Computed values

According to PBE, tetragonal Re2MoO9 (P4/mmm) (-2% uniaxial strain along [110]) has an average transverse strain of 0.687 %. According to HSE06@PBE, Bi2Te3 (R-3m) has a computed band gap of 0.51 eV. Measurements on it find a band gap of 0.15 eV (tellurobismuthite). According to GFN1-xTB (tight binding), Al6P4SbAs (Pm) (remark: without LO-TO splitting) has a maximum zone-center phonon frequency (no LO-TO splitting) of 424 cm^-1. At the MACE-MPA-0 (machine-learned potential) level, trigonal VMoCSi (P3m1) shows a C44 of 75.14 GPa, a VRH Poisson's ratio of 0.316, a polycrystalline longitudinal sound velocity of 6.501 km/s, an aggregate shear-wave velocity VS of 3.374 km/s and a Debye temperature from elastic wave velocities of 491.6 K. At the PBEsol level, simple cubic Sb (remark: doubtful) shows a mass density of 7.033 g/cc, a ⟨dNN⟩ of 3.063 Å and an average Sb-site bond length (6 nearest neighbors) of 3.063 Å. In experiments on Sb (R-3m), the density is 6.6 g/cm³ (293 K). At the PBE level, a free-standing 2D crystal of MoTe2 shows a computed minimum direct energy gap of 1.079 eV. According to rev-vdW-DF2, cubic PtPdSi (F-43m) (-1.5% uniaxial strain along [001]) has a cell volume per atom of 15.6 Å³ per atom. At the PET-OMat-S (machine-learned potential) level, tetragonal La2MnAlO6 (P4/mmm) (at 2.5 GPa) shows a cell volume per atom of 11.5 Å³ per atom.